| Formula | Space group | Functional | Interband ε2 averaged over 800–2500 nm |
|---|---|---|---|
| As₂CaPt₂Zr | P6₃/mmc, #194 | DFT (r2SCAN) | 19 |